Computed values

We ran HSE on a substitutional Sb impurity at the N site (Sb_N) in beta-silicon nitride (charge -1, spin 1/2, on the N site with 3 Si at a mean 1.74 Å, about Cs symmetry, nucleus: N with 3 Si at 1.68 to 1.83 Å, 1.83 Å from the atom with the most spin, mean of 2 alike) (remark: this charge is never the stable one) and found that its ¹⁴N HFC principal value A_ii (lowest in magnitude) is 54.3 MHz, its ¹⁴N HFC principal value A_ii (second largest in magnitude) is 54.6 MHz, its ¹⁴N HFC tensor principal value of greatest magnitude is 65.7 MHz and its core-polarization correction to the ¹⁴N Fermi-contact hyperfine coupling is -2.57 MHz.
When a substitutional Cl impurity at the N site (Cl_N) in w-aluminum nitride (charge +1, spin 1/2, about Cs symmetry, nucleus: N with 4 Al at 1.85 to 1.90 Å, 3.21 Å from the atom with the most spin) is calculated with HSE, the ¹⁴N HFC principal value A_ii (lowest in magnitude) is 28.4 MHz, the ¹⁴N HFC principal value A_ii (second largest in magnitude) is 28.6 MHz, the ¹⁴N HFC tensor principal value of greatest magnitude is 35.5 MHz and the core-polarization correction to the ¹⁴N Fermi-contact hyperfine coupling is -1.67 MHz.
When a substitutional N impurity at the O site (N_O) in wurtzite zinc oxide [P6_3mc] (charge +1, spin 1, about C1 symmetry, nucleus: N with 4 Zn at 2.01 to 2.25 Å, part of the defect and with the most spin) is calculated with HSE (remark: this charge is never the stable one), the ¹⁴N HFC principal value A_ii (lowest in magnitude) is -19.2 MHz, the ¹⁴N HFC principal value A_ii (second largest in magnitude) is 31.1 MHz, the ¹⁴N HFC tensor principal value of greatest magnitude is 34.3 MHz and the core-polarization correction to the ¹⁴N Fermi-contact hyperfine coupling is -35.3 MHz.
When a substitutional Fe impurity at the Si site (Fe_Si) in sinoite (disilicon dinitride oxide) (charge +1, spin 3/2, about C1 symmetry, nucleus: N with 2 Si at 1.74 to 1.76 Å and 1 Fe at 1.80 Å, 1.8 Å from the atom with the most spin) is calculated with HSE (remark: the ground state is unsure), the ¹⁴N HFC principal value A_ii (lowest in magnitude) is -1.52 MHz, the ¹⁴N HFC principal value A_ii (second largest in magnitude) is 5.13 MHz, the ¹⁴N HFC tensor principal value of greatest magnitude is -6.69 MHz and the core-polarization correction to the ¹⁴N Fermi-contact hyperfine coupling is -0.61 MHz.
We ran HSE on a vacancy of B next to a vacancy of N in BN [F-43m] (charge -1, spin 1/2, about Cs symmetry, nucleus: N with 4 B at 1.56 to 1.59 Å, 2.45 Å from the atom with the most spin, mean of 2 alike) and found that its ¹⁴N HFC principal value A_ii (lowest in magnitude) is 5.03 MHz, its ¹⁴N HFC principal value A_ii (second largest in magnitude) is 5.09 MHz, its ¹⁴N HFC tensor principal value of greatest magnitude is 12.4 MHz and its core-polarization correction to the ¹⁴N Fermi-contact hyperfine coupling is -2.20 MHz.
When a complex of a substitutional N impurity at the O site and a H interstitial defect (N_O–H_i) in hafnium silicate [I4_1/amd] (charge +1, spin 1/2, about C1 symmetry, nucleus: N with 1 H at 1.03 Å, 1 Si at 1.75 Å and 2 Hf at 2.23 to 2.69 Å, part of the defect and with the most spin) is calculated with HSE (remark: this charge is never the stable one), the ¹⁴N HFC principal value A_ii (lowest in magnitude) is -12.7 MHz, the ¹⁴N HFC principal value A_ii (second largest in magnitude) is -12.8 MHz, the ¹⁴N HFC tensor principal value of greatest magnitude is 101 MHz and the core-polarization correction to the ¹⁴N Fermi-contact hyperfine coupling is -37.6 MHz.
When a substitutional B impurity at the Ga site (B_Ga) in wurtzite gallium nitride [P6_3mc] (charge +1, spin 1/2, about C3v symmetry, nucleus: N with 4 Ga at 1.94 to 1.95 Å, 2.98 Å from the atom with the most spin, mean of 3 alike) is calculated with HSE, the ¹⁴N HFC principal value A_ii (lowest in magnitude) is 1.65 MHz, the ¹⁴N HFC principal value A_ii (second largest in magnitude) is 1.69 MHz, the ¹⁴N HFC tensor principal value of greatest magnitude is 9.02 MHz and the core-polarization correction to the ¹⁴N Fermi-contact hyperfine coupling is -2.34 MHz.
We ran HSE on a complex of a substitutional N impurity at the O site and a Cu interstitial defect (N_O–Cu_i) in low quartz (silica) (charge +1, spin 1/2, about C1 symmetry, nucleus: N with 2 Si at 1.68 Å and 1 Cu at 1.82 Å, part of the defect, 1.82 Å from the atom with the most spin) and found that its ¹⁴N HFC principal value A_ii (lowest in magnitude) is -3.46 MHz, its ¹⁴N HFC principal value A_ii (second largest in magnitude) is -4.11 MHz, its ¹⁴N HFC tensor principal value of greatest magnitude is 28.3 MHz and its core-polarization correction to the ¹⁴N Fermi-contact hyperfine coupling is -10.1 MHz.